Calculated properties

With HSE06, we obtain for AuNb<sub>2</sub>C (11-20) (R3m, rhombohedral) (thickness t = 6.2 Å) a vacuum work function of 3.4 eV.

With HLE16, we obtain for a two-dimensional (2D) nanosheet of Pt<sub>2</sub>MnSe<sub>6</sub> (C2/m, monoclinic) (1-layer) a net magnetization of 0.3 μB/atom.

Calculations on a substitutional antimony impurity at the tin site (Sb<sub>Sn</sub>) (site 2 of 3) in Sn<sub>7</sub>Ir<sub>5</sub> (I4mm, tetragonal) (substitution level 1/21) with HSE12s yield a near-Fermi-level density of states (DOS, window half-width ≈ 0.4 eV) of 0.263 states/eV per atom.

Calculations on the (100) surface of LaZnAs2 (P4/nmm) (4.1 Å film) with r2SCAN yield a mean nearest-neighbor separation of 2.602 Å, a separation of the film's two opposite outermost atomic planes of 2.831 Å and a minimum atomic pair distance r<sub>min</sub> of 2.455 Å.

Calculations on CaH<sub>4</sub>O<sub>2</sub>Br<sub>2</sub> (C2/m, monoclinic) with HSE06 yield an E<sub>onset</sub> (α = 10 μm⁻¹) of 6.704 eV, a R(589 nm) of 5.569 %, a refractive index at 589 nm of 1.618, an imaginary part of the refractive index at 589 nm of 0.000, a refractive index at 193 nm of 2.074 and an imaginary part of the refractive index at 193 nm of 0.076.

Calculations on PtTe (P4<sub>2</sub>/mmc, tetragonal) with mBEEF yield a near-Fermi-level density of states (DOS, window half-width ≈ 0.2 eV) of 0.124 states/eV per atom.

With PBEsol, we obtain for the neutral gold vacancy (V<sub>Au</sub>) in Cu<sub>2</sub>AuPt<sub>9</sub> (P4/mmm, tetragonal) (48 atoms per supercell) a near-Fermi-level density of states (DOS, window half-width ≈ 0.4 eV) of 0.914 states/eV per atom.

Calculations on In substituting for Si in Pt3Si (C2/m) (1 in 8) with r2SCAN yield a unit-cell parameter a of 7.810 Å, a unit cell dimension b of 7.835 Å, a unit-cell parameter c of 5.444 Å, an average nearest-neighbor distance at the 6-coordinate dopant site of 2.652 Å and a lattice volume change on a per-atom basis of 1.287 %.

With r2SCAN, we obtain for neutral molybdenum on the phosphorus site (Mo<sub>P</sub>) (site 3 of 6) in Mo<sub>3</sub>WP<sub>6</sub>As<sub>2</sub> (Cm, monoclinic) (vs. pure elements, 36 atoms/cell) an E<sub>form</sub> of 2.7 eV.

With rVV10, we obtain for TiMg (101) (P4/nmm, tetragonal) (thickness t = 16.4 Å) a near-Fermi-level density of states (DOS, window half-width ≈ 0.2 eV) of 0.826 states/eV per atom.

Calculations on a substitutional lithium impurity at the copper site (Li<sub>Cu</sub>) (site 6 of 7) in Cu<sub>7</sub>Pt<sub>5</sub> (P3m1, trigonal) (x_Li = 4.76%) with r2SCAN yield a unit-cell parameter a of 2.689 Å, a unit-cell parameter c of 25.52 Å, an average nearest-neighbor distance at the 12-coordinate dopant site of 2.660 Å and a lattice volume change on a per-atom basis of -0.087 %.

Calculations on neutral gold on the indium site (Au<sub>In</sub>) (next to 1 Ag and 8 Au) in In<sub>3</sub>AgAu<sub>6</sub> (P2<sub>1</sub>/m, monoclinic) (vs. pure elements, 40 atoms/cell) with PBEsol yield an E<sub>form</sub> of 0.7 eV.

Calculations on neutral selenium on the tellurium site (Se<sub>Te</sub>) (site 1 of 2) in Pt<sub>3</sub>SSe<sub>3</sub>Te<sub>2</sub> (Cm, monoclinic) (27 atoms per supercell) with r2SCAN+D3(BJ) yield a near-Fermi-level density of states (DOS, window half-width ≈ 0.4 eV) of 0.216 states/eV per atom.

With LDA, we obtain for a neutral Te vacancy (site 2 of 4) in Ge3STe2 (P1) (48-atom cell) a calculated E<sub>LUMO</sub> − E<sub>HOMO</sub> of 0.000 eV.

With vdW-DF-C09, we obtain for HfTiSSe2Te (Pm) a near-Fermi-level density of states (DOS, window half-width ≈ 0.4 eV) of 0.289 states/eV per atom.

With HSE06, we obtain for Ag2In2Se3S (Pc) a calculated bandgap of 1.3 eV.

With HSE06, we obtain for the neutral phosphorus vacancy (V<sub>P</sub>) (4-fold site) in Mg<sub>5</sub>SrP<sub>4</sub> (P-3m1, trigonal) (40 atoms per supercell) (remark: doubtful: the k-mesh, or the interpolation on it, may be too coarse) a calculated maximum gap around the Fermi energy of 0.907 eV, a calculated E<sub>LUMO</sub> − E<sub>HOMO</sub> of 0.000 eV, a net spin magnetisation per cell of 1 μB and a maximum spin magnetic moment on a single atom of 0.027 μB.

With vdW-DF, we obtain for Al<sub>4</sub>Co<sub>2</sub>TaTi (P4mm, tetragonal) a near-Fermi-level density of states (DOS, window half-width ≈ 0.4 eV) of 0.703 states/eV per atom.

With r2SCAN, we obtain for a substitutional copper impurity at the tantalum site (Cu<sub>Ta</sub>) in fergusonite yttrium tantalate (C2/c, monoclinic) (x_Cu = 12.5%) a unit-cell parameter a of 6.938 Å, a unit cell dimension b of 10.96 Å, a unit-cell parameter c of 5.034 Å and a lattice volume change on a per-atom basis of -0.517 %.

Calculations on Ta3HfO8 (Pmmm) with SevenNet-0 (machine-learned potential) yield a Hill shear modulus of 63.47 GPa, a Young's modulus E in the Hill approximation of 173.2 GPa, a frequency of the highest optical mode at Γ in the computed cell of 593.1 cm⁻¹, a Poisson's ratio (Hill) of 0.365, a polycrystalline P-wave velocity of 5.570 km/s and a speed of sound (shear waves, polycrystal) of 2.571 km/s.

With AM05, we obtain for InCuPd<sub>2</sub> (P4/mmm, tetragonal) a near-Fermi-level density of states (DOS, window half-width ≈ 0.4 eV) of 0.248 states/eV per atom.

Calculations on SnCo<sub>2</sub>Ge (P2<sub>1</sub>/c, monoclinic) with HSE06 yield a near-Fermi-level density of states (DOS, window half-width ≈ 0.4 eV) of 0.434 states/eV per atom.

With PBEsol, we obtain for Ga<sub>8</sub>P<sub>3</sub>As<sub>5</sub> (R3m, rhombohedral) a calculated maximum gap around the Fermi energy of 0.797 eV and a calculated E<sub>LUMO</sub> − E<sub>HOMO</sub> of 0.797 eV.

With r2SCAN, we obtain for CoCr<sub>4</sub>InSe<sub>8</sub> (F-43m, cubic) a near-Fermi-level density of states (DOS, window half-width ≈ 0.4 eV) of 0.285 states/eV per atom, a spin polarization ratio near the Fermi energy of 88.79 % and a maximum spin magnetic moment on a single atom of 3.164 μB.